First-principles data

[HSE06 hybrid DFT] orthorhombic Cr8PaSn7GeAs7O48 (Cmm2, no. 35): volume = 10.4 Å³/atom
[r2SCAN meta-GGA] triclinic Ni5Pt3O12 (P1, no. 1): bulk modulus = 219 GPa
[r2SCAN meta-GGA] Na3PtAu2Sn3 (P-62m), (11-21) surface: surface energy = 0.59 J/m2
[r²SCAN+rVV10] monoclinic Pt3Ag2Au4 (C2/m, no. 12): density = 18.01 g/cm³, energy above competing phases = 6 meV/atom, cohesive energy = 4.48 eV/atom, states at Fermi level = 0.37 per eV per atom
[HSE06 hybrid DFT] Sr6Te2O13 (P1): calculated least direct gap = 4.34 eV, calculated band gap with spin-orbit coupling = 4.26 eV
[r2SCAN meta-GGA] monoclinic K3SbO4 (P2/c, no. 13): net moment = 0.00 μB/atom
[HSE06 hybrid DFT] cubic Li3VSe4 (P-43m, no. 215): calculated least direct gap = 2.72 eV, calculated band gap with spin-orbit coupling = 2.43 eV
[r2SCAN meta-GGA] trigonal Hg2Ti4N3 (P-3m1, no. 164): calculated band gap = 0.00 eV
[r2SCAN meta-GGA] orthorhombic Ti15Ga5Sn4 (Cmcm, no. 63): density = 6.07 g/cm³, energy above competing phases = 30 meV/atom
[HSE06 hybrid DFT] chalcopyrite CuGaS2: calculated band gap = 2.20 eV; vs measured: band gap 2.4 eV
[r2SCAN meta-GGA] monoclinic ordered MgCdHf0.5Ti0.5Pd2 (C2/m, no. 12): density = 8.84 g/cm³, cohesive energy = 3.84 eV/atom, states at Fermi level = 0.336 per eV per atom
[r²SCANh] monoclinic TlBi7Ga16O36 (Pm, no. 6): calculated band gap = 2.35 eV
[r²SCAN+rVV10] monoclinic KPb5ScO12 (Cm, no. 8): energy of formation = -1.46 eV/atom
[r²SCAN+rVV10] BaSrPt (R-3m), (0001) surface, another cut: surface energy = 0.33 J/m2
[r2SCAN meta-GGA] rhombohedral LuBiO2 (R-3m, no. 166), point defect Va_Bi^{×}, Bi-rich: defect formation energy = 0.19 eV
[r²SCAN+rVV10] monoclinic ordered TiRu2Sn0.4Si0.6 (101) surface (C2/m, no. 12): surface energy = 2.74 J/m2